At the r2SCAN+rVV10 with HSE06 band edges level, NbO<sub>2</sub>(100) grown on TiO<sub>2</sub>(100) (P4<sub>2</sub>/mnm) shows a valence band offset (NbO<sub>2</sub> relative to TiO<sub>2</sub>) of 2.06 eV and a conduction band offset (NbO<sub>2</sub> relative to TiO<sub>2</sub>) of 0.199 eV.
At the r2SCAN+rVV10 with HSE06 band edges level, MnTe(0001) grown on P(010) shows a valence band offset (MnTe relative to P) of -0.676 eV and a conduction band offset (MnTe relative to P) of -0.00405 eV.
At the r2SCAN+rVV10 with HSE06 band edges level, CaTe(100) grown on tetragonal BaTiO<sub>3</sub>(100) shows a valence band offset (CaTe relative to BaTiO<sub>3</sub>) of 3.14 eV and a conduction band offset (CaTe relative to BaTiO<sub>3</sub>) of 1.88 eV.
According to r2SCAN+rVV10 with HSE06 band edges, R-3m NaLuS2(10-14) on C2/c Bi2Se3O10(100) has a valence band offset (NaLuS<sub>2</sub> relative to Bi<sub>2</sub>Se<sub>3</sub>O<sub>10</sub>) of 2.01 eV and a conduction band offset (NaLuS<sub>2</sub> relative to Bi<sub>2</sub>Se<sub>3</sub>O<sub>10</sub>) of 0.564 eV.
At the r2SCAN+rVV10 with HSE06 band edges level, YNiBi(110) grown on HfPdSn(110) shows a valence band offset (YNiBi relative to HfPdSn) of 0.157 eV and a conduction band offset (YNiBi relative to HfPdSn) of -0.205 eV.
At the r2SCAN+rVV10 with HSE06 band edges level, AgInS<sub>2</sub>(110) grown on PrOI(001) (remark: 4f levels left out) shows a valence band offset (AgInS<sub>2</sub> relative to PrOI) of 0.827 eV and a conduction band offset (AgInS<sub>2</sub> relative to PrOI) of -2.04 eV.
According to r2SCAN+rVV10 with HSE06 band edges, rhombohedral Ga<sub>2</sub>O<sub>3</sub>(10-11) grown on Rb<sub>2</sub>PtC<sub>2</sub>(11-20), lattice match 2 has a valence band offset (Ga<sub>2</sub>O<sub>3</sub> relative to Rb<sub>2</sub>PtC<sub>2</sub>) of -3.61 eV and a conduction band offset (Ga<sub>2</sub>O<sub>3</sub> relative to Rb<sub>2</sub>PtC<sub>2</sub>) of -0.467 eV.
At the r2SCAN+rVV10 with HSE06 band edges level, InGaO<sub>3</sub>(0001) grown on hexagonal BN(0001) shows a valence band offset (InGaO<sub>3</sub> relative to BN) of -2.79 eV and a conduction band offset (InGaO<sub>3</sub> relative to BN) of -5.01 eV.